Q: What does PBEsol on HSE06 geometries give for a pair made of a substitutional Sb dopant and a substitutional Pt dopant in Si (elemental silicon) (charge 0, spin 1/2, about Cs symmetry, nucleus: Si with 4 Si at 2.35 to 2.37 Å, 5.94 Å from the atom with the most spin, mean of 2 alike) (remark: the isotropic part lacks core polarization)?
A: The isotropic ²⁹Si hyperfine parameter A_iso is -29.4 MHz and the anisotropic part b of the silicon-29 hyperfine interaction (where A∥ = a + 2b) is -2.17 MHz.

Task: estimate the PBE0-D3(BJ) on r2SCAN+rVV10 geometries result for the reaction Si-H + CH3OH → Si-OCH3 + H2 of one molecule with one Si-H bond in silicon (amorphous, hydrogenated, 10 at.% H, cell formula H12Si108) (arithmetic mean across 3 typical bonds) (remark: barely checked against measurements; a learned potential made the glass; probably about 0.2 eV too low, to judge by coupled cluster on molecules).
Answer: energy barrier relative to the most stable pre-reaction complex at the bond 2.32 eV